Within r2SCAN, CsZnF3 (space group P63/mmc) is found to have a magnetic moment of 0.00 μB per atom.

Within r2SCAN, Li<sub>3</sub>MnCuAs<sub>2</sub> (space group #25) is found to have a magnetic moment of 0.00 μB per atom.